Au1 Br2 I2 Tl1 in C2/c, no. 15 was studied in r²SCAN (remark: doubtful: it includes the strain energy of another functional's geometry), where its ΔE_mix vs. C2/m AuTlBr4 and C2/m AuTlI4 equals -1.889 meV/atom.
Au1 Br1 I3 Tl1 in Cc, no. 9 was studied in HISS+SOC (remark: doubtful: it includes the strain energy of another functional's geometry), where its ΔE_mix vs. C2/m AuTlBr4 and C2/m AuTlI4 equals 0.628 meV/atom.